Calculated properties

Q: What does r2SCAN give for Sc3CoAu2 [P4/mmm]?
A: The bulk elastic modulus is 111 GPa.

Task: estimate the MS-PBEl result for TiCu$_{2}$Ag$_{2}$S$_{4}$ [I$\bar{4}$2m].
Answer: hole eff. mass (directional harmonic avg.) 1.182 mₑ

Task: estimate the optB86b-vdW result for PdNbSi [P6$_{3}$/mmc].
Answer: theoretical band-gap energy 0.00 eV

Q: What does HSE06 give for Au$_{2}$AgRbSe$_{2}$ [C2/m]?
A: The theoretical band-gap energy is 2.07 eV.

Task: estimate the optB86b-vdW result for NaLiBe2Sb2 [P-3m1].
Answer: m$_{e}$* 0.34 mₑ

Task: estimate the r2SCAN result for NbTlNa$_{2}$O$_{4}$ [I$\bar{4}$2m] ((001) in-plane biaxial strain of -3%).
Answer: frequency of the lowest Γ-point optical mode (negative values denote imaginary frequencies) 42.16 cm^-1, relative permittivity ε$_{r}$ (electronic contribution, averaged over directions) 3.609, long-wavelength index of refraction (isotropic average) 1.900 and Δn (n$_{e}$ − n$_{o}$) -0.087

Task: estimate the PBEsol result for CaNbNO2 [P4mm].
Answer: frequency of the lowest Γ-point optical mode (negative values denote imaginary frequencies) 124.7 cm^-1, relative permittivity ε$_{r}$ (electronic contribution, averaged over directions) 5.398 and long-wavelength index of refraction (isotropic average) 2.323

Task: estimate the MACE-MPA-0 (machine-learned potential) result for Cu$_{2}$ScNaCl$_{6}$ [R$\bar{3}$].
Answer: arithmetic mean of the Voigt and Reuss shear moduli 9.41 GPa, modulus of elasticity (Hill average) 24.69 GPa, ω$_{max}$(Γ) of the simulation cell 274.2 cm^-1, Voigt-Reuss-Hill Poisson ratio ν$_{VRH}$ 0.311, longitudinal sound speed in the polycrystalline material 3.532 km s⁻¹ and isotropic aggregate V$_{S}$ 1.849 km s⁻¹

Task: estimate the r2SCAN result for K2NbRuO6 [Fm-3m].
Answer: ρ(300 K) 22.9 uOhm cm

Q: What does PBEsol give for In$_{2}$Sc$_{3}$YN$_{6}$ [P3m1] ((10$\bar{1}$0) in-plane biaxial strain of +3%) (remark: without LO-TO splitting)?
A: The highest phonon wavenumber at q = 0 (without LO–TO splitting) is 590 cm^-1.

Q: What does HSE06+D3(BJ) give for PtSnTiS$_{6}$ [R3] ((0001) in-plane biaxial strain of +2.4%)?
A: The theoretical E$_{g}$ (direct) is 1.248 eV, the E$_{strain}$ is 10.81 meV atom⁻¹ and the mean in-plane normal stress in the tension-positive convention is 3.642 GPa.

Q: What does r2SCAN give for AgZn$_{3}$ [P$\bar{6}$m2]?
A: The ρ(300 K) is 6.7 uOhm cm.

Q: What does r2SCAN give for Ca2CdSe3 [Immm]?
A: The frequency of the lowest Γ-point optical mode (negative values denote imaginary frequencies) is -65.47 cm^-1.

Q: What does PET-OMat-S (machine-learned potential) give for Zn$_{5}$CaTe$_{6}$ [P$\bar{3}$1m]?
A: The ω$_{max}$(Γ) of the simulation cell is 204.5 cm^-1.

Q: What does HSE06 give for Ta$_{2}$Si [I4/mcm] ((110) in-plane biaxial strain of +2.4%)?
A: The average volume per atom is 16.5 Å³ per atom.

Task: estimate the r²SCAN+rVV10 result for Zr$_{4}$C$_{3}$O [Cmmm].
Answer: E$_{form}$ -1.60 eV/atom